Simulation summary

Ga2S2Se(100) surface in #44, 3.7 Å thick film
functional: HSE06@PBE
computed direct gap Eg,dir: 3.718 eV

ZrSnN2Cl2 in #12, two-dimensional crystal, 1 ML
functional: GGA-PBE
electron affinity: 5.7 eV

ordered Ta0.75Nb0.25S2 in #164
functional: PET-OMAD-S (machine-learned potential)
remark: doubtful: it includes the strain energy of another functional's geometry
ΔHf: -1.1 eV/atom

Zn3SSeTe in #156, neutral missing selenium atom, vs. pure elements, 24 atoms/cell
functional: r²SCAN
remark: doubtful: it includes the strain energy of another functional's geometry
E_f: 3.7 eV

HfTiGe2O8 in #119
functional: MS2
computed energy gap: 3.2 eV

BaCd11 in I41/amd
functional: vdW-DF-cx
remark: doubtful: it includes the strain energy of another functional's geometry
ΔHf: -0.2 eV/atom

cubic Laves phase Be2Cu, zinc incorporated on the copper sublattice, 1/8 substitution
functional: SevenNet-l3i5 (machine-learned potential)
substitutional energy: 0.4 eV

HgCd2SeTe2 in I-4m2, (100) surface, 6.9 Å film
functional: MACE-MPA-0 (machine-learned potential)
surface energy: 0.2 J/m2

Mo3S4Se2, two-dimensional crystal
functional: HSE06@PBE
computed maximum bandgap in the neighbourhood of the Fermi energy: 2.471 eV
computed E_gap (HOMO-LUMO): 2.471 eV

Bi3Ni3S8 in #166
functional: GGA-PBE
mean atomic volume: 21 Å^3/atom

YGa2(11-20) surface in #191, 6.3 Å thick film
functional: GGA-PBEsol
remark: doubtful: it includes the strain energy of another functional's geometry
surface energy: 1.4 J/m2

GeSi3 in Pm
functional: GGA-PBE
a: 6.776 angstrom
cell parameter along the b axis: 3.914 angstrom
cell length c: 9.569 angstrom